First-principles data

r2SCAN + harmonic transition-state theory run on normally bonded Ge-Ge pair close to the interface in GeO2-on-Ge(001) model 2, 0.0 Å into the Ge from interface 1, total charge 0, reaction: Ge-Ge + H2O → Ge-OH + H-Ge (remark: one path at one site in one model; the bonds that change differ from those named; only H's modes are counted, with one too many at the saddle; no tunnelling; not checked against measurements) finished: kinetic isotope effect on the forward rate, hydrogen over deuterium (at 125 °C) = 3.0, kinetic isotope effect on the forward rate, hydrogen over deuterium (at 400 °C) = 1.7, kinetic isotope effect on the reverse rate, hydrogen over deuterium (at 125 °C) = 1.3, kinetic isotope effect on the reverse rate, hydrogen over deuterium (at 400 °C) = 1.2
r2SCAN + harmonic transition-state theory run on regular Si-O bond near the interface of HfO2/nitrided SiO2 on Si(001), 1.4 Å into the amorphous SiO2 from interface 2, the first interface of SiO2 with HfO2, total charge 0, reaction: Si-O + H2O → Si-OH + H-O (remark: one path at one site in one model; the reactants have a lower arrangement; only H's modes are counted, with one too many at the saddle; no tunnelling; not checked against measurements) finished: kinetic isotope effect on the forward rate, hydrogen over deuterium (at 125 °C) = 1.0, kinetic isotope effect on the forward rate, hydrogen over deuterium (at 400 °C) = 1.0